{"formula": "monoclinic arsenic triselenide", "sg": "P21/c, #14", "case": "Cl_Se, site 4e (2 × As, mean bond length 2.41 Å)", "xc": "hybrid DFT (HSE06)", "dNN(Cl–As) at q = +1 [angstrom]": 2.23, "off-center distance of the Cl dopant, charge state +1 [angstrom]": 0.17, "dNN(Cl–As) at q = 0 [angstrom]": 2.23, "off-center distance of the Cl dopant, charge state 0 [angstrom]": 0.34, "dNN(Cl–As) at q = -1 [angstrom]": 2.21, "off-center distance of the Cl dopant, charge state -1 [angstrom]": 0.39}